a learned potential, on slabs that it relaxed and DFT didn't gives KSc4O6 (space group P21/m) a mean surface energy of the equilibrium shape, from slabs that a learned potential relaxed and DFT didn't of 0.58 J/m², a share of the equilibrium shape on its main form of face, from slabs that a learned potential relaxed and DFT didn't of 53 %, a flatness of the equilibrium shape, from slabs that a learned potential relaxed and DFT didn't of 2.82, an elongation of the equilibrium shape, from slabs that a learned potential relaxed and DFT didn't of 1.04 and a sphericity of the equilibrium shape, from slabs that a learned potential relaxed and DFT didn't of 0.76. the study of doping limits (r2SCAN+rVV10, against HSE06's band edges) gives ordered In0.75Al0.25As (space group P-43m) a p-type doping limit above the valence-band top of -0.38 eV and a n-type doping limit below the conduction-band bottom of -0.76 eV.